DFT results

GeO2 on Ge(111), O atom (bonded to 2 Ge at 1.75 to 1.79 Å with an angle of 135°; 0.6 Å into the amorphous GeO2 from the interface) in a stack | r2SCAN ΔSCF on HSE06 geometries (remark: atoms' shifts narrowly missed their lab check; one small model of the interface) | O 1s chemical shift from the average binding energy in the bulk-like region of the amorphous GeO₂: -1.01 eV
wurtzite Al0.75Sc0.25N with In on 12.5% of the cation sites, stress-free, one quasi-random Al30Sc12In6N48 cell | DFT (PBEsol) (remark: the same calculation in r2SCAN+rVV10 missed its lab check) | thickness-extensional coupling factor squared, k_t²: 14.1 %
the aqueous conversion of [In(C3H6NO3)(H2O)4]²⁺ (octahedral, singlet, ligand bound by 1 amine N and 1 carboxyl O, protonated at alcohol O) to [In(C3H6NO3)(H2O)5]²⁺ (capped octahedral, singlet, ligand bound by 1 amine N and 1 carboxyl O, protonated at alcohol O), balanced by liquid water; ligand, in any protonation state: L-serinate | ωB97M-V/SMD//B3LYP-D4 with no outer waters (remark: not checked against measurements) | ΔG⦵ at 25 °C: 23.7 kJ/mol
reaction GeH₂(PH₃)(g) + e⁻ → GeH₂(g) + PH₃⁺(g) + 2e⁻ | r2SCAN-D4//ωB97X-D3(BJ) (remark: not checked against measurements) | thermodynamic threshold (T = 0 K): 10.71 eV
Al on In's site with added H near the interface of amorphous Al2O3 on amorphous In3GaZn2O8, 6.6 Å into the amorphous In3GaZn2O8 from interface 1 | HISS (remark: one site in one model; shallow levels aren't counted; includes a wider rearrangement of the stack) | energetically favored charge state with the Fermi level at the top of the valence band of amorphous In₃GaZn₂O₈: 3 e | equilibrium defect charge in the n-type limit, EF = EC of amorphous In₃GaZn₂O₈: 1 e
formation of Al(CH₃CH(CH₂)CH₃)3Cl* and Ta(CH₃)₃Cl* from Al(CH₃CH(CH₂)CH₃)3* and Ta(CH₃)₃Cl₂* on the Al termination of Al₃Ta(110) | rev-vdW-DF2 (remark: this method puts whole depositions too far uphill; an adsorbed state has a lower form, perhaps behind a barrier) | energy of reaction with all species adsorbed separately: -1.96 eV
the gas-phase reaction Al(iPr-amd)I2 → Al(CH3)I2 + CH3CH(CH3)NC(CH3)NCHCH3, iPr-amd: N,N'-diisopropylacetamidinate | ωB97M(2)//PBE0-D3(BJ) (remark: the same calculation in ωB97M-V missed its lab check on main-group barriers; the saddle lies below the separated products; a bond opens before this saddle, over an unknown barrier) | activation enthalpy of an individual reaction step at 298 K: 267.9 kJ/mol
Cl⁻ formation from gaseous ZrCl₃I by electron-induced ion-pair dissociation, leaving ZrCl₂I⁺ | ωB97M-V//ωB97X-D3(BJ) (remark: not checked against measurements) | thermodynamic threshold (T = 0 K): 9.01 eV
pristine W(110), reaction Mo(C6H6)2 → Mo(C6H6)* + C6H6* at a full inhibitor layer of acetylacetone (enol) (bound by Hacac → C5H7O2* + ½ H2; 2.7 per nm²), 1.48 nm² cell, gas at 10 Pa | transition-state theory on optB88-vdW//r2SCAN+rVV10 (remark: not checked against measurements; a structure isn't fully relaxed; from a constrained structure, not a true saddle; the final products' energy is unknown; the inhibitors move aside, over an unknown barrier; with estimated vibrations) | log10 of net reaction events per site per second at 150 °C, disregarding competing reactions: -64.0 | log10 of net reaction events per site per second at 250 °C, disregarding competing reactions: -52.1 | log10 of net reaction events per site per second at 350 °C, disregarding competing reactions: -43.9
transition state for the gas-phase protolysis reaction TaF₅ + N₂H₄ → Ta(NH₂NH)F₄ + HF, singlet path | ωB97X-D3(BJ) | d(H–F) of the forming bond: 1.13 Å | Mayer bond order of the forming H-F bond: 0.52
pristine C54 TiSi₂(001), N atom (bonded to 3 Si) of intact adsorbed trisilylamine, coverage 0.64 per nm² | PBEsol ΔSCF on r2SCAN+rVV10 geometries (remark: its lab check passed, but had no case like this; the thin slab distorts; the surface is metastable, as it has a lower form; at best metastable, as a reacted form is lower; a bond of the surface opens) | N 1s core-electron binding energy (CEBE) from EF on a scale anchored to one measured line: 398.03 eV
the gas-phase reaction SnH3(SiH3) → SnH3 + SiH3 | a collision-limit estimate on ωB97M-V//PBE0-D3(BJ) (remark: not checked against measurements) | log10 k∞ (s⁻¹), upper bound, 200 °C: -13.0 | log10 k∞ (s⁻¹), upper bound, 300 °C: -7.7 | log10 k∞ (s⁻¹), upper bound, 400 °C: -3.9
O vacancy in W(110)/a-Al₂O₃/W(110) with Δn_O = +6.2 nm⁻², 1.4 Å from the electrode's outer plane at interface 2, at a site bonded to 1 Al + 3 W, 8.8×10¹³ per cm² | hybrid DFT (HSE06) (remark: one site in one model; not checked against measurements) | defect formation energy for electrons exchanged with the electrode Fermi level, with respect to O₂ molecules: 4.00 eV | energy to transfer this site's O into an inner interstitial site of the electrode (negative if energetically favourable): 4.76 eV | energy cost of taking O from this site to the nearer interface (negative = energy gain): 0.11 eV
cubic scandium oxide, Cuᵢ | DD-RSH-CAM (remark: a lower state may be missing; this method missed its lab check on levels) | ZPL energy for electron capture by the +2 charge state: 3.83 eV | relaxation energy E_rel (electron capture, initial charge +2): 1.48 eV | mean energy of the phonons coupled to electron capture by a center of charge +2: 70 meV | lower-bound Huang-Rhys factor for capture of an electron by the defect with charge +2: 21.1 | classical nonradiative multiphonon (NMP) barrier for electron capture in charge state +2: 0.94 eV | peak emission energy Eem for electron capture at charge +2 (if radiative): 2.35 eV
molybdenum–xenon neutral-atom pair in isolation, lowest electronic state found, spin-unrestricted | scalar-relativistic r2SCAN | excess of α over β electrons at an interatomic distance of 1.4 Å: 2 | excess of α over β electrons at an interatomic distance of 1.5 Å: 4 | excess of α over β electrons at an interatomic distance of 1.6 Å: 4 | excess of α over β electrons at an interatomic distance of 1.8 Å: 4 | excess of α over β electrons at an interatomic distance of 2 Å: 4 | excess of α over β electrons at an interatomic distance of 2.2 Å: 6
TiN(111) slab with F adatoms filling all the positions that would continue the N sublattice, reaction F* + aniline → NHPh* + HF, 0.93 nm² cell, gas at 10 Pa | transition-state theory on r2SCAN+rVV10 (remark: not checked against measurements) | Arrhenius desorption energy E_des of the gaseous product, T = 250 °C: 0.19 eV | log10 of the prefactor of desorption of the gaseous product in s⁻¹ at 250 °C: 14.2 | log10(k_des/s⁻¹) of the gaseous product at 250 °C: 12.4
fourth transition state in the aqueous cleavage of the Si-Ge bond of Si(GeH3)2F-GeH3 (a cluster model of SiGe) by F⁻, 3 further explicit waters, etchant at 1 mol/L, associative path; at this point: H transfer | ωB97M-V/SMD//B3LYP-D4 | IAO-derived charge of the silicon center: 1.26 e | IAO atomic charge on the departing Ge atom: -0.15 e
interstitial hydrogen at the (110) twin boundary in NiSi (MnP structure type), one solute atom per 0.68 nm² | RPBE (remark: not checked against measurements) | most negative segregation energy from an interstitial site in bulk NiSi (negative if segregation is favoured): -0.06 eV
SiCl₂N(CH₃)₂(ads) → N(CH₃)₂(ads) + SiCl₂(ads) on NiSi₂(111) with Si termination | harmonic transition-state theory on r2SCAN+rVV10//rev-vdW-DF2 (remark: the same calculation in rev-vdW-DF2 missed its lab check on barriers) | log10 of the forward rate coefficient in s⁻¹ at 200 °C: 6.3 | log10 of the forward rate coefficient in s⁻¹ at 300 °C: 7.2 | log10 of the forward rate coefficient in s⁻¹ at 400 °C: 7.8 | log10 kb (s⁻¹ per site, unit coverages) at 300 °C: 8.6
amorphous InGaZnO4 of low density (5.24 g/cm³), O atom (bonded to 1 In, 1 Ga and 1 Zn; 2.64 Å from the defect) at interstitial H (charge -1; as a hydroxyl; nearest metals Ga at 2.4 Å, Zn at 2.8 Å, In at 2.9 Å, Ga at 3.0 Å and Ga at 3.2 Å) | DFT (r2SCAN) (remark: such values missed their lab check; a learned potential made the glass; it may ionize in a larger cell; metals trap two of the electrons, and in HSE06 such forms are almost never as stable as charge +1; includes a lasting rearrangement of the glass) | ¹⁷O quadrupolar coupling constant C_Q: 4.93 MHz | EFG asymmetry parameter η: 0.33
layered hexagonal (held flat) Al0.75Sc0.25N with Ga on 8.33% of the cation sites, stress-free, one quasi-random Al32Sc12Ga4N48 cell | DFT (LDA) (remark: not checked against measurements) | ΔE vs. wurtzite (B4): 94.5 meV per formula unit
parallel bilayer InSe sliding from the AbbA BccB to the AbbA CaaC configuration, under a vertical pressure of 1 GPa, sites lettered from the bottom, anions in capitals | optB86b-vdW (remark: not checked against measurements) | lattice const. (fixed to the 1L value): 4.022 Å | change in electrostatic potential difference across the slab (vacuum above minus vacuum below): 25.4 mV | switchable 2D polarization (half the absolute change in out-of-plane dipole moment per unit area): 0.112 pC/m | 2D elastic stiffness constant C11 of the monolayer: 52.7 N/m | 2D elastic stiffness constant C12 of the monolayer: 14.4 N/m
gas-phase oxidative addition MoCp2 + CH3OH → MoH(CH3O)Cp2 | PW6B95-D3(BJ)//ωB97X-D3(BJ) (remark: the same calculation in ωB97M-V missed its lab check on activation energies) | ΔH‡(298 K) relative to separated reactants on the singlet surface: 39.5 kJ/mol
SiHI(ads) → SiI(ads) + H(ads) on Ni-terminated δ-Ni₂Si(100) (axes b < a < c) | optB88-vdW//rev-vdW-DF2 (remark: not checked against measurements; a bond is so stretched that an adsorbate may be little more than its pieces) | energy of reaction with all species adsorbed separately: 0.16 eV